{"formula": "one Au adatom on the S-terminated face of free-standing Janus WSSe monolayer (2H phase)", "xc": "hybrid DFT (HSE06)", "remark": "not checked against measurements", "binding energy of the free neutral atom to the sheet (positive if bound) [eV]": 0.41}